Calculated properties

| Crystal | Symmetry | System | Theory | Result |
|---|---|---|---|---|
| CGe₄PbSi₃Sn(010) | Cm | 3.9 Å thick film | PET-OMat-S (machine-learned potential) | surface energy 0.54 J/m² |
| GeSiTi(110) | Fdd2 | 8.5 Å thick film | DFT-LDA | D(E) averaged from about 0.2 eV below to about 0.2 eV above EF 0.518 states/eV per atom |